Simulation summary

clean Ru(0001) vs. amorphous HfO$_2$ with 6.7 OH/nm², initial uptake of bis(ethylcyclopentadienyl)ruthenium after the inhibitor (dimethylamino)trimethylsilane (100 Pa; a layer with a one-molecule gap in each cell wherever it stays), precursor pressure of 10 Pa
functional: transition-state theory on rev-vdW-DF2//r²SCAN+rVV10 (no better than guessing on published processes)
remark: this method missed its lab check on sticking probabilities; first steps on ideal surfaces, not a film's selectivity; one patch of a glass that a learned potential made; this approach missed its lab check on selectivity; uptake on HfO2 is rough; uptake on Ru(0001) may be too high
log10 of the uptake rate on Ru(0001) over that on HfO2 (150 °C): 24.2
log10 of the uptake rate on Ru(0001) over that on HfO2 (250 °C): 20.7